Relaxed structures from a DFT study of these cases:
- a Si dangling bond (backed by three Si) with B in place of the Si near the interface of nitrided SiO2 on Si(001)
- a Si dangling bond (backed by three Si) near the interface of nitrided SiO2 on Si(001)

They can include metastable forms and reference structures, such as a clean host or a free molecule. Learned potentials proposed many of the starting structures, and made any amorphous part.

A periodic cell (BH4N9O79Si168, charge +2), relaxed in r2SCAN:
261
Lattice="12.1738 0 0 0 12.1738 0 0.1774 0.0424 29.7856" pbc="T T T"
O 0.756 5.753 0.138
O 4.873 9.834 0.18
O 7.228 2.572 0.334
Si 10.706 11.717 0.318
Si 1.624 0.271 0.352
Si 8.775 3.041 0.547
Si 4.042 5.371 0.538
O 1.304 3.391 0.641
Si 10.777 7.878 0.587
Si 6.371 10.358 0.595
Si 5.787 1.901 0.654
Si 8.494 6.989 0.719
Si 3.419 9.268 0.706
Si 0.088 6.335 1.553
Si 9.809 1.254 1.746
Si 1.425 2.198 1.751
Si 10.948 9.871 1.817
Si 4.867 3.663 1.909
Si 8.62 4.958 1.895
Si 3.766 7.275 1.879
Si 7.359 8.636 1.913
Si 6.112 0.026 2.014
Si 2.429 10.928 1.973
Si 11.659 1.832 3.105
Si 10.571 5.436 3.087
Si 1.847 6.751 3.123
Si 8.039 0.608 3.214
Si 6.751 4.312 3.197
Si 5.564 7.913 3.24
Si 9.174 9.281 3.249
Si 0.602 10.302 3.244
Si 3.097 2.962 3.252
Si 4.251 11.628 3.302
Si 0.046 0.022 4.549
Si 7.389 2.468 4.548
Si 11.07 3.646 4.53
Si 2.44 4.879 4.496
Si 9.869 7.315 4.459
Si 6.161 6.096 4.609
Si 1.264 8.499 4.595
Si 4.912 9.747 4.588
Si 3.709 1.241 4.698
Si 8.589 11.023 4.674
Si 9.225 3.072 5.894
Si 0.674 4.273 5.921
Si 4.283 5.481 5.884
Si 8.038 6.712 5.876
Si 11.614 7.915 5.926
Si 3.093 9.13 5.937
Si 1.849 0.615 5.964
Si 5.587 1.848 5.956
Si 6.737 10.374 5.95
Si 10.44 11.604 5.972
Si 6.152 0.016 7.323
Si 9.818 1.264 7.303
Si 1.273 2.465 7.31
Si 4.926 3.681 7.285
Si 8.617 4.896 7.278
Si 0.061 6.098 7.296
Si 3.704 7.293 7.289
Si 7.389 8.522 7.269
Si 11.032 9.743 7.305
Si 2.483 10.954 7.304
Si 7.997 0.623 8.647
Si 6.767 4.302 8.627
Si 5.549 7.905 8.623
Si 9.197 9.134 8.649
Si 11.631 1.865 8.671
Si 3.107 3.067 8.655
Si 10.426 5.507 8.663
Si 1.886 6.704 8.664
Si 0.678 10.336 8.674
Si 4.312 11.574 8.651
Si 3.699 1.228 9.998
Si 7.38 2.459 9.975
Si 11.051 3.697 10.031
Si 2.522 4.896 10.039
Si 6.163 6.11 10.027
Si 9.797 7.319 10.041
Si 4.914 9.726 9.991
Si 8.593 10.959 10.002
Si 0.071 12.186 10.002
Si 1.277 8.516 10.052
Si 5.542 1.853 11.306
Si 9.204 3.094 11.333
Si 6.745 10.331 11.325
Si 10.423 11.564 11.35
Si 1.887 0.61 11.373
Si 0.714 4.275 11.407
Si 4.343 5.535 11.411
Si 7.978 6.697 11.418
Si 11.615 7.924 11.416
Si 3.104 9.133 11.408
Si 9.855 1.264 12.635
Si 6.101 12.169 12.619
Si 1.354 2.433 12.749
Si 4.997 3.671 12.691
Si 7.351 8.543 12.744
Si 8.583 4.847 12.775
Si 12.226 6.084 12.763
Si 3.727 7.353 12.825
Si 11.015 9.771 12.767
Si 2.443 10.957 12.761
Si 7.967 0.638 13.848
Si 11.678 1.808 14.046
Si 4.309 11.561 14.048
Si 3.248 3.02 14.072
Si 10.427 5.404 14.138
Si 1.845 6.73 14.149
Si 9.169 9.161 14.101
Si 6.77 4.203 14.154
Si 5.576 7.965 14.206
Si 0.628 10.359 14.201
Si 8.552 11.111 15.29
Si 7.301 2.274 15.434
Si 2.53 4.832 15.357
Si 9.794 7.275 15.379
Si 12.244 0.059 15.539
Si 3.955 1.237 15.485
Si 11.034 3.543 15.489
Si 6.174 6.037 15.498
Si 4.985 9.88 15.547
Si 1.186 8.519 15.589
B 5.874 1.055 16.147
Si 6.595 11.323 16.637
Si 9.34 2.381 16.667
Si 0.892 3.857 16.715
Si 4.169 5.82 16.738
Si 7.924 6.998 16.741
Si 10.134 12.172 16.687
Si 1.96 0.911 16.761
Si 3.191 8.898 16.811
Si 11.378 8.085 16.884
H 10.796 9.457 16.898
O 3.714 7.363 17.005
O 7.258 8.528 16.973
O 1.454 2.403 17.254
O 0.733 4.878 17.966
O 2.352 12.154 18.047
O 9.048 3.231 18.079
O 4.218 5.167 18.228
N 9.951 11.351 18.229
N 7.157 10.887 18.296
N 2.995 9.485 18.445
O 0.406 10.499 18.37
Si 7.031 9.17 18.468
Si 1.944 10.791 18.836
Si 8.392 6.756 19.048
O 5.562 8.78 18.977
Si 8.46 11.711 19.074
Si 11.186 7.492 19.243
Si 11.191 10.599 19.207
O 8.185 1.138 19.259
O 8.133 8.369 19.375
Si 8.384 2.739 19.485
Si 0.835 5.241 19.542
O 7.115 5.942 19.592
Si 4.082 8.757 19.607
Si 3.806 5.603 19.748
N 9.932 6.251 19.68
O 0.427 6.813 19.701
O 6.912 3.359 19.812
O 3.737 7.209 19.938
N 10.963 9.042 20.044
O 2.333 5.006 20.09
O 11.864 4.374 20.285
O 1.939 11.002 20.433
O 11.319 11.729 20.38
Si 6.543 4.768 20.541
O 8.735 11.183 20.586
Si 10.349 4.831 20.704
O 4.942 4.931 20.686
N 9.38 3.33 20.784
O 4.061 9.643 20.965
Si 10.063 11.697 21.41
Si 2.917 10.572 21.651
Si 10.726 9.036 21.784
O 7.336 4.983 21.941
O 9.805 0.922 22.073
O 10.477 5.367 22.248
O 9.422 8.196 22.234
Si 9.288 2.424 22.299
O 3.462 11.946 22.298
O 10.456 10.517 22.415
O 12.036 8.495 22.571
O 2.189 9.687 22.776
O 7.823 2.252 23.015
O 5.838 0.505 23.077
O 10.355 3.031 23.333
Si 7.044 5.642 23.389
Si 10.98 4.502 23.531
O 5.447 5.528 23.475
O 7.435 7.207 23.54
Si 4.299 0.323 23.551
O 0.414 4.441 23.602
Si 0.948 9.102 23.61
Si 8.739 8.165 23.715
Si 6.981 1.232 23.972
O 2.891 5.234 24.002
O 3.849 1.777 24.147
O 8.383 9.649 24.296
O 7.788 4.774 24.54
O 7.927 0.085 24.56
Si 4.364 5.427 24.638
O 1.405 7.897 24.584
O 0.373 10.273 24.555
Si 1.565 4.635 24.709
H 9.665 7.538 24.653
O 4.148 11.405 24.742
O 10.373 5.048 24.922
Si 8.731 10.997 25.137
O 10.288 11.447 25.083
O 6.185 1.955 25.232
Si 4.628 2.459 25.425
O 1.867 3.284 25.542
O 4.653 4.08 25.495
O 4.503 6.784 25.511
Si 8.975 4.641 25.638
Si 11.663 10.911 25.728
O 1.095 5.641 25.864
O 5.351 9.384 25.886
Si 0.884 7.213 25.953
Si 4.353 10.649 26.135
O 9.06 3.139 26.247
O 11.486 7.422 26.233
Si 5.253 7.859 26.461
O 0.356 12.045 26.485
O 2.97 10.009 26.715
O 8.357 10.762 26.697
O 6.729 7.357 26.81
N 3.774 2.037 26.891
O 8.707 5.643 26.86
O 11.257 9.876 26.899
Si 2.29 2.924 27.061
O 1.682 7.779 27.229
O 9.207 8.194 27.274
Si 10.806 8.399 27.314
O 4.861 11.735 27.251
O 10.805 1.489 27.494
Si 8.139 7.003 27.484
Si 9.399 2.264 27.569
Si 12.251 0.84 27.748
H 7.275 1.33 27.663
O 1.167 2.009 27.746
Si 2.855 8.737 27.72
N 8.232 1.05 27.839
O 4.286 7.959 27.767
Si 4.213 0.838 28.031
O 2.342 4.235 28.045
Si 8.442 11.551 28.103
O 9.538 3.307 28.831
O 11.35 8.1 28.8
O 9.858 11.337 28.897
O 2.96 0.397 28.972
O 5.343 1.474 29.009
O 7.302 10.852 29.025
O 7.929 6.781 29.066
H 5.141 5.617 29.177
O 2.554 9.184 29.239
N 0.221 0.096 29.345
Si 2.097 4.683 29.593

A periodic cell (BH4N9O79Si168), relaxed in r2SCAN:
261
Lattice="12.1738 0 0 0 12.1738 0 0.1774 0.0424 29.7856" pbc="T T T"
O 0.748 5.764 0.133
O 4.863 9.839 0.169
O 7.216 2.587 0.312
Si 10.696 11.714 0.336
Si 1.613 0.284 0.371
Si 8.765 3.042 0.561
O 1.288 3.406 0.648
Si 4.035 5.375 0.556
Si 10.766 7.875 0.6
Si 6.361 10.357 0.61
Si 5.782 1.909 0.67
Si 8.487 6.989 0.734
Si 3.415 9.273 0.723
Si 0.076 6.335 1.56
Si 9.793 1.253 1.739
Si 1.412 2.203 1.753
Si 10.944 9.869 1.815
Si 4.856 3.658 1.909
Si 8.614 4.958 1.891
Si 3.758 7.284 1.877
Si 7.349 8.639 1.91
Si 6.106 0.029 2.003
Si 2.421 10.931 1.97
Si 11.645 1.835 3.108
Si 10.562 5.436 3.096
Si 1.841 6.749 3.127
Si 8.029 0.609 3.222
Si 6.741 4.317 3.204
Si 5.558 7.912 3.248
Si 3.081 2.963 3.257
Si 9.167 9.279 3.253
Si 0.598 10.296 3.251
Si 4.244 11.635 3.303
Si 0.038 0.019 4.538
Si 7.382 2.468 4.539
Si 11.059 3.645 4.529
Si 2.432 4.877 4.491
Si 9.861 7.322 4.453
Si 6.153 6.099 4.607
Si 1.256 8.5 4.592
Si 4.901 9.754 4.576
Si 3.704 1.239 4.694
Si 8.582 11.022 4.667
Si 9.212 3.073 5.897
Si 0.666 4.274 5.922
Si 4.274 5.481 5.887
Si 8.032 6.715 5.878
Si 11.608 7.912 5.927
Si 3.09 9.128 5.936
Si 6.727 10.372 5.947
Si 1.84 0.615 5.96
Si 5.578 1.854 5.955
Si 10.433 11.605 5.97
Si 6.145 0.017 7.313
Si 9.81 1.263 7.295
Si 1.266 2.463 7.301
Si 4.922 3.684 7.282
Si 8.61 4.901 7.273
Si 0.054 6.098 7.29
Si 3.697 7.294 7.283
Si 7.38 8.526 7.264
Si 11.026 9.744 7.297
Si 2.475 10.952 7.296
Si 7.989 0.621 8.644
Si 6.759 4.305 8.629
Si 5.543 7.903 8.625
Si 9.19 9.136 8.646
Si 4.306 11.574 8.647
Si 11.623 1.865 8.667
Si 3.099 3.066 8.652
Si 10.419 5.506 8.663
Si 1.879 6.705 8.662
Si 0.673 10.335 8.671
Si 3.693 1.228 9.995
Si 7.375 2.461 9.97
Si 11.046 3.698 10.025
Si 2.514 4.896 10.034
Si 6.157 6.112 10.03
Si 9.791 7.321 10.037
Si 4.908 9.727 9.988
Si 8.587 10.959 9.999
Si 0.063 12.186 9.995
Si 1.272 8.515 10.05
Si 5.536 1.852 11.305
Si 9.2 3.092 11.33
Si 6.742 10.328 11.325
Si 10.422 11.563 11.347
Si 1.88 0.608 11.371
Si 0.704 4.275 11.405
Si 4.333 5.534 11.413
Si 7.974 6.698 11.418
Si 11.609 7.924 11.412
Si 3.101 9.133 11.409
Si 9.852 1.266 12.63
Si 6.099 12.168 12.618
Si 1.351 2.435 12.746
Si 4.991 3.672 12.694
Si 7.344 8.54 12.75
Si 8.581 4.846 12.776
Si 12.223 6.086 12.764
Si 3.719 7.354 12.832
Si 11.008 9.77 12.767
Si 2.438 10.957 12.763
Si 7.971 0.634 13.847
Si 11.672 1.808 14.043
Si 4.308 11.561 14.049
Si 3.238 3.022 14.072
Si 10.422 5.404 14.135
Si 1.834 6.729 14.148
Si 9.17 9.162 14.096
Si 6.764 4.204 14.152
Si 5.572 7.965 14.205
Si 0.625 10.356 14.198
Si 8.546 11.108 15.293
Si 7.289 2.271 15.429
Si 2.521 4.835 15.368
Si 9.785 7.273 15.384
Si 12.239 0.058 15.537
Si 3.948 1.241 15.485
Si 11.026 3.542 15.49
Si 6.161 6.031 15.507
Si 1.186 8.521 15.597
Si 4.974 9.877 15.553
B 5.864 1.05 16.147
Si 6.596 11.316 16.626
Si 9.328 2.377 16.658
Si 0.879 3.855 16.709
Si 4.161 5.82 16.733
Si 7.916 6.991 16.731
Si 10.132 12.171 16.678
Si 1.953 0.913 16.756
Si 3.188 8.895 16.807
Si 11.375 8.082 16.878
H 10.791 9.453 16.919
O 3.711 7.362 17.034
O 7.248 8.521 16.98
O 1.447 2.403 17.259
O 0.72 4.868 17.975
O 9.042 3.223 18.083
O 2.345 12.16 18.051
O 4.22 5.166 18.232
N 9.949 11.356 18.233
N 7.151 10.883 18.302
O 0.406 10.498 18.378
Si 7.028 9.168 18.469
N 2.995 9.488 18.45
Si 1.945 10.794 18.834
Si 8.388 6.752 19.035
O 5.565 8.777 18.998
Si 8.455 11.705 19.071
Si 11.183 7.49 19.233
Si 11.186 10.598 19.202
O 8.179 1.132 19.277
O 8.132 8.363 19.377
Si 8.38 2.734 19.485
Si 0.83 5.239 19.544
O 7.114 5.941 19.601
Si 4.078 8.757 19.606
Si 3.804 5.604 19.744
N 9.928 6.246 19.682
O 0.421 6.81 19.709
O 6.908 3.356 19.82
O 3.733 7.209 19.95
N 10.96 9.039 20.045
O 2.33 5.008 20.094
O 11.863 4.376 20.304
O 1.94 11.01 20.435
O 11.318 11.723 20.384
Si 6.538 4.768 20.542
O 8.731 11.178 20.587
Si 10.344 4.833 20.706
O 4.937 4.931 20.69
N 9.376 3.328 20.788
O 4.054 9.638 20.972
Si 10.057 11.691 21.407
Si 2.913 10.572 21.65
Si 10.723 9.034 21.781
O 7.328 4.976 21.946
O 9.801 0.917 22.074
O 9.42 8.194 22.238
Si 9.286 2.42 22.298
O 10.465 5.363 22.256
O 3.459 11.945 22.303
O 10.45 10.513 22.416
O 12.03 8.496 22.576
O 2.179 9.694 22.778
O 7.823 2.247 23.022
O 5.833 0.507 23.08
O 10.357 3.023 23.332
Si 7.041 5.638 23.394
Si 10.973 4.498 23.536
O 5.443 5.533 23.478
O 7.437 7.203 23.545
Si 4.295 0.32 23.559
O 0.408 4.443 23.609
Si 0.94 9.108 23.614
Si 8.741 8.162 23.72
Si 6.976 1.23 23.979
O 2.886 5.237 24.003
O 3.842 1.774 24.153
O 8.384 9.645 24.304
O 7.782 4.768 24.544
O 7.917 0.076 24.56
Si 4.359 5.43 24.641
O 1.401 7.904 24.588
O 0.365 10.28 24.556
Si 1.561 4.639 24.715
H 9.669 7.532 24.652
O 4.148 11.398 24.744
O 10.364 5.037 24.928
Si 8.728 10.995 25.148
O 10.284 11.45 25.081
O 6.176 1.956 25.232
Si 4.619 2.458 25.435
O 1.868 3.291 25.547
O 4.65 4.08 25.491
O 4.496 6.788 25.509
Si 8.964 4.632 25.65
Si 11.656 10.915 25.735
O 1.091 5.649 25.864
O 5.348 9.386 25.895
Si 0.878 7.221 25.959
Si 4.348 10.652 26.146
O 11.481 7.425 26.233
O 9.046 3.132 26.255
Si 5.247 7.86 26.468
O 0.349 12.046 26.492
O 2.966 10.005 26.717
O 8.359 10.763 26.704
O 6.723 7.35 26.804
N 3.765 2.041 26.896
O 8.697 5.641 26.862
O 11.247 9.871 26.893
Si 2.28 2.929 27.074
O 1.678 7.785 27.231
O 9.198 8.191 27.255
Si 10.796 8.397 27.321
O 4.848 11.744 27.253
O 10.79 1.479 27.479
Si 8.132 7.003 27.492
Si 9.388 2.259 27.587
O 1.145 2.018 27.736
Si 2.85 8.74 27.735
Si 12.238 0.838 27.764
H 7.259 1.338 27.788
O 4.278 7.955 27.768
N 8.225 1.042 27.856
Si 4.204 0.845 28.048
O 2.333 4.24 28.052
Si 8.438 11.542 28.122
O 9.534 3.306 28.835
O 11.333 8.094 28.801
O 9.86 11.321 28.898
O 2.942 0.41 28.971
O 5.341 1.48 29.011
O 7.293 10.842 29.026
O 7.924 6.79 29.067
H 5.12 5.615 29.18
O 2.549 9.187 29.245
N 0.209 0.101 29.347
Si 2.091 4.694 29.608

A periodic cell (BH4N9O79Si168), relaxed in HSE06:
261
Lattice="12.1738 0 0 0 12.1738 0 0.1774 0.0424 29.7856" pbc="T T T"
O 0.74 5.749 0.162
O 4.879 9.827 0.188
O 7.219 2.585 0.342
Si 10.703 11.726 0.345
Si 1.614 0.292 0.38
Si 8.766 3.043 0.58
Si 4.024 5.37 0.581
Si 10.768 7.878 0.621
Si 6.371 10.357 0.626
Si 5.783 1.909 0.684
O 1.287 3.396 0.672
Si 3.428 9.268 0.731
Si 8.498 6.984 0.755
Si 0.074 6.334 1.58
Si 9.797 1.254 1.755
Si 1.412 2.197 1.776
Si 10.945 9.877 1.824
Si 4.859 3.656 1.926
Si 8.617 4.955 1.912
Si 3.758 7.283 1.895
Si 7.354 8.636 1.921
Si 6.106 0.028 2.017
Si 2.425 10.929 1.97
Si 11.645 1.833 3.125
Si 10.565 5.435 3.11
Si 1.841 6.75 3.142
Si 8.031 0.607 3.232
Si 6.742 4.315 3.218
Si 3.084 2.96 3.272
Si 5.562 7.91 3.258
Si 9.171 9.28 3.26
Si 0.603 10.297 3.256
Si 4.242 11.633 3.311
Si 0.042 0.016 4.546
Si 7.385 2.466 4.548
Si 11.063 3.644 4.541
Si 2.435 4.877 4.5
Si 9.863 7.323 4.458
Si 6.155 6.099 4.617
Si 1.258 8.502 4.6
Si 4.902 9.753 4.581
Si 3.707 1.235 4.705
Si 8.584 11.02 4.675
Si 9.214 3.072 5.903
Si 0.671 4.272 5.929
Si 4.276 5.48 5.892
Si 8.036 6.714 5.881
Si 11.609 7.912 5.931
Si 3.093 9.127 5.94
Si 1.842 0.612 5.967
Si 5.582 1.851 5.961
Si 6.728 10.37 5.951
Si 10.436 11.602 5.975
Si 6.149 0.014 7.316
Si 9.814 1.261 7.296
Si 1.27 2.461 7.305
Si 4.925 3.682 7.284
Si 8.614 4.9 7.276
Si 0.057 6.098 7.292
Si 3.7 7.292 7.285
Si 7.382 8.524 7.264
Si 11.028 9.742 7.3
Si 2.478 10.95 7.298
Si 7.994 0.619 8.643
Si 6.762 4.304 8.627
Si 5.546 7.901 8.623
Si 9.192 9.133 8.645
Si 4.309 11.572 8.647
Si 11.627 1.863 8.667
Si 3.103 3.063 8.653
Si 10.423 5.504 8.662
Si 1.882 6.703 8.661
Si 0.677 10.331 8.671
Si 3.698 1.225 9.992
Si 7.38 2.46 9.966
Si 11.051 3.696 10.021
Si 2.517 4.894 10.032
Si 6.16 6.109 10.027
Si 9.793 7.318 10.033
Si 1.275 8.511 10.047
Si 4.911 9.723 9.984
Si 8.591 10.957 9.995
Si 0.069 12.183 9.989
Si 5.541 1.849 11.3
Si 9.204 3.092 11.323
Si 6.746 10.325 11.316
Si 10.427 11.559 11.338
Si 1.885 0.605 11.364
Si 0.708 4.274 11.4
Si 4.336 5.533 11.408
Si 7.977 6.694 11.412
Si 11.612 7.921 11.405
Si 3.104 9.129 11.401
Si 9.856 1.263 12.616
Si 6.103 12.163 12.609
Si 1.357 2.432 12.736
Si 4.996 3.669 12.684
Si 7.348 8.538 12.738
Si 8.586 4.845 12.769
Si 12.224 6.085 12.758
Si 3.722 7.351 12.824
Si 11.014 9.767 12.756
Si 2.442 10.953 12.752
Si 7.976 0.631 13.831
Si 11.675 1.803 14.027
Si 4.312 11.555 14.034
Si 3.243 3.018 14.06
Si 6.769 4.201 14.141
Si 10.424 5.403 14.129
Si 1.836 6.729 14.137
Si 9.175 9.158 14.08
Si 5.577 7.963 14.192
Si 0.63 10.352 14.185
Si 8.557 11.106 15.273
Si 7.299 2.264 15.408
Si 2.525 4.832 15.351
Si 9.786 7.277 15.375
Si 12.246 0.057 15.518
Si 3.95 1.231 15.465
Si 11.03 3.534 15.473
Si 6.166 6.032 15.492
Si 4.981 9.872 15.536
Si 1.189 8.52 15.587
B 5.872 1.039 16.119
Si 9.332 2.368 16.64
Si 6.61 11.305 16.599
Si 1.958 0.909 16.739
Si 0.883 3.846 16.689
Si 4.164 5.824 16.712
Si 7.915 6.995 16.721
Si 10.141 12.169 16.656
Si 3.194 8.897 16.796
Si 11.373 8.096 16.864
H 10.796 9.47 16.898
O 3.715 7.365 17.006
O 7.236 8.517 16.972
O 1.453 2.397 17.234
O 0.721 4.856 17.954
O 2.345 12.155 18.032
O 9.047 3.215 18.062
O 4.221 5.172 18.208
N 9.961 11.361 18.212
N 7.165 10.885 18.273
N 3.001 9.49 18.438
O 0.415 10.488 18.374
Si 7.03 9.172 18.456
Si 1.952 10.795 18.824
Si 8.391 6.753 19.022
O 5.568 8.804 18.999
Si 8.465 11.711 19.042
Si 11.179 7.493 19.216
Si 11.189 10.594 19.185
O 8.185 1.135 19.251
O 8.128 8.36 19.36
Si 8.386 2.735 19.465
Si 0.831 5.24 19.517
O 7.131 5.931 19.593
Si 4.08 8.76 19.596
Si 3.808 5.607 19.719
N 9.932 6.249 19.666
O 0.419 6.808 19.674
O 6.915 3.354 19.806
O 3.747 7.21 19.925
N 10.955 9.039 20.031
O 2.332 5.018 20.066
O 11.866 4.38 20.279
O 1.958 11.021 20.422
O 11.326 11.719 20.364
Si 6.542 4.764 20.529
O 8.739 11.186 20.556
Si 10.351 4.835 20.69
O 4.941 4.929 20.66
N 9.377 3.335 20.77
O 4.043 9.624 20.971
Si 10.062 11.699 21.378
Si 2.911 10.569 21.646
Si 10.713 9.046 21.767
O 7.314 4.971 21.941
O 9.812 0.927 22.034
O 10.482 5.354 22.24
O 9.413 8.213 22.235
Si 9.291 2.421 22.278
O 3.465 11.93 22.311
O 10.44 10.526 22.392
O 12.018 8.517 22.567
O 2.163 9.698 22.769
O 7.836 2.234 23.011
O 5.831 0.51 23.074
O 10.364 3.019 23.311
Si 7.037 5.64 23.385
Si 10.974 4.492 23.527
O 5.439 5.548 23.469
O 7.445 7.2 23.533
Si 4.301 0.309 23.564
O 0.407 4.443 23.627
Si 0.923 9.125 23.609
Si 8.736 8.173 23.715
Si 6.977 1.23 23.97
O 2.886 5.253 24.009
O 3.838 1.755 24.164
O 8.368 9.646 24.312
O 7.771 4.77 24.538
O 0.358 10.302 24.549
O 7.907 0.074 24.56
Si 4.364 5.435 24.636
H 9.671 7.548 24.645
O 1.362 7.921 24.59
Si 1.565 4.652 24.724
O 4.172 11.387 24.749
O 10.345 5.03 24.908
O 10.269 11.439 25.084
O 6.175 1.959 25.215
Si 8.714 10.995 25.155
Si 4.62 2.457 25.43
O 4.654 4.077 25.469
O 4.519 6.783 25.513
O 1.883 3.311 25.559
Si 8.953 4.636 25.643
Si 11.643 10.913 25.736
O 1.103 5.667 25.868
O 5.349 9.385 25.921
Si 0.865 7.233 25.965
Si 4.355 10.655 26.16
O 9.043 3.147 26.273
O 11.47 7.404 26.26
Si 5.245 7.857 26.484
O 0.32 12.043 26.505
O 2.975 10.013 26.73
O 8.352 10.782 26.715
O 8.684 5.652 26.847
N 3.777 2.057 26.904
O 6.714 7.356 26.851
O 11.245 9.853 26.88
Si 2.288 2.935 27.082
O 1.662 7.815 27.228
O 9.193 8.189 27.266
Si 10.79 8.391 27.335
O 4.838 11.757 27.261
O 10.798 1.511 27.495
Si 8.132 7 27.509
Si 9.391 2.276 27.602
O 1.156 2.007 27.719
Si 2.847 8.746 27.74
Si 12.234 0.845 27.771
H 7.269 1.35 27.808
O 4.26 7.941 27.767
N 8.234 1.055 27.872
Si 4.207 0.861 28.058
O 2.328 4.229 28.079
Si 8.446 11.555 28.135
O 11.315 8.106 28.82
O 9.528 3.314 28.856
O 9.87 11.339 28.904
O 2.949 0.439 28.989
O 5.344 1.489 29.024
O 7.956 6.771 29.083
O 7.313 10.854 29.052
H 5.105 5.615 29.205
O 2.565 9.186 29.253
N 0.212 0.117 29.357
Si 2.083 4.683 29.633
